formula; symmetry; system; theory; theoretical bandgap energy [eV]
ZnAg2Sc; Cmcm; (001) facet, 6.9 Å film; PBEsol; 0.00
FeCo4Ni3; R3m; (11-20) surface, 3.7 Å film; PBEsol; 0.00